Calculated properties

tetragonal (P42/nmc) Hf0.25Zr0.75O2 with Al on 12.5% of the cation sites and compensating vacancies on 3.12% of the O sites (stress-free, one quasi-random Zr21Hf7Al4O62 cell) was studied in LDA (remark: not checked against measurements; the tetragonal cell is distorted, and is tetragonal only on average), where its average high-frequency dielectric constant ε∞ equals 5.17.
Hf0.75Zr0.25O2 with the monoclinic P21/c structure and 6.25% cationic substitution by Si (stress-free, one quasi-random Hf23Zr7Si2O64 cell) was studied in GGA-PBEsol (remark: not checked against measurements), where its average high-frequency dielectric constant ε∞ equals 4.93.